Calculated properties

* asymmetric 35.4° grain boundary (1 -4 1)/(-11 -4 5) (Σ27) in bcc W: LAK + Landauer transport (remark: the same calculation in r2SCAN missed its lab check; a form of nearly equal energy has another resistance) specific resistance 1.66 fΩ m², mean electron reflection probability (incident from the (1 -4 1) grain) 56.2 %, mean electron reflection probability (incident from the (-11 -4 5) grain) 54.5 %, Landauer conductance per area 0.3344 ×10¹⁵ S/m²
* Σ31 (651)[-111] symmetric tilt grain boundary in fcc Rh: PBEsol + Landauer transport (remark: the same calculation in r2SCAN missed its lab check) specific resistance 0.336 fΩ m², mean electron reflection probability 43.6 %, Landauer conductance per area 1.299 ×10¹⁵ S/m²
* fcc Rh(111) / L12 Al3Sc(111) junction, layers listed bottom to top, 13:3 commensurate supercell, up to 1.7% strain, close-packed directions misaligned by 16° between successive crystals: LAK + Landauer transport (remark: the same calculation in r2SCAN missed its lab check on sharp joins of pure metals; an idealized interface) specific resistance 1.30 fΩ m², mean electron reflection probability (incident from the lower Rh) 81.4 %, mean electron reflection probability (incident from the upper Al3Sc) 25.1 %, Landauer conductance per area 0.4106 ×10¹⁵ S/m²
* (332)/[1-10] STGB in C11b WSi2: LAK + Landauer transport (remark: the same calculation in r2SCAN missed its lab check on pure metals' clean boundaries; sensitive to the cell, as the crystal has few channels) specific resistance 33.0 fΩ m², mean electron reflection probability 81.4 %, Landauer conductance per area 0.02466 ×10¹⁵ S/m²
* bcc Mo(110) / 7.2 F atoms per nm² / hcp Ru(0001) junction, layers listed bottom to top, 14:15 commensurate supercell, up to 1.4% strain, close-packed directions misaligned by 11° between successive crystals: r²SCAN + Landauer transport (remark: this method missed its lab check on sharp joins of pure metals; an idealized interface) specific resistance 1.14 fΩ m², mean electron reflection probability (incident from the lower Mo) 54.5 %, mean electron reflection probability (incident from the upper Ru) 67.8 %, Landauer conductance per area 0.5369 ×10¹⁵ S/m²
* Σ7 (41-50) twin boundary in WC-type MoP: r²SCAN + Landauer transport (remark: this method missed its lab check on pure metals' clean boundaries; may not be converged) specific resistance 3.31 fΩ m², mean electron reflection probability 66.5 %, Landauer conductance per area 0.2008 ×10¹⁵ S/m²
* bcc Mo(110)/B20 CoSi(001) interface, layers listed bottom to top, 8:3 commensurate supercell, up to 2.2% strain, close-packed directions misaligned by 10° between successive crystals: PBEsol + Landauer transport (remark: the same calculation in r2SCAN missed its lab check on sharp joins of pure metals; an idealized interface; sensitive to the cell, as the crystal has few channels; its magnetic state is unsure) specific resistance 20.2 fΩ m², mean electron reflection probability (incident from the lower Mo) 97.0 %, mean electron reflection probability (incident from the upper CoSi) 50.2 %, Landauer conductance per area 0.03647 ×10¹⁵ S/m²
* the bcc Mo(110) / 7.8 F atoms per nm² / fcc Cu(111) junction, listed from the bottom up, matched at 11:14 surface cells, strained by up to 1.7%, each crystal's close-packed rows turned from the last one's by 4°: LAK + Landauer transport (remark: the same calculation in r2SCAN missed its lab check on sharp joins of pure metals; an idealized interface) specific resistance 2.05 fΩ m², mean electron reflection probability (incident from the lower Mo) 69.2 %, mean electron reflection probability (incident from the upper Cu) 69.6 %, Landauer conductance per area 0.3388 ×10¹⁵ S/m²
* Σ17 (410)[001] symmetric tilt grain boundary in rock-salt TaC: r²SCAN + Landauer transport (remark: this method missed its lab check on pure metals' clean boundaries; may not be converged) specific resistance 3.99 fΩ m², mean electron reflection probability 79.8 %, Landauer conductance per area 0.2000 ×10¹⁵ S/m²
* asymmetric 45° grain boundary (11 -2 -9 -8)/(-3 10 -7 -12) in hcp Ru: r²SCAN + Landauer transport (remark: this method missed its lab check) specific resistance 0.733 fΩ m², mean electron reflection probability (incident from the (11 -2 -9 -8) grain) 53.0 %, mean electron reflection probability (incident from the (-3 10 -7 -12) grain) 56.2 %, Landauer conductance per area 0.7448 ×10¹⁵ S/m²
* the Σ3 (110)/(114)[1-10] asymmetric tilt grain boundary in fcc Al: r²SCAN + Landauer transport (remark: this method missed its lab check) specific resistance 0.251 fΩ m², mean electron reflection probability (incident from the (110) grain) 24.1 %, mean electron reflection probability (incident from the (114) grain) 28.1 %, Landauer conductance per area 1.039 ×10¹⁵ S/m²
* the Σ3 (55-7)/(-1-13)[1-10] asymmetric tilt grain boundary in fcc Ir: LAK + Landauer transport (remark: the same calculation in r2SCAN missed its lab check) specific resistance 0.527 fΩ m², mean electron reflection probability (incident from the (55-7) grain) 49.2 %, mean electron reflection probability (incident from the (-1-13) grain) 52.0 %, Landauer conductance per area 0.9599 ×10¹⁵ S/m²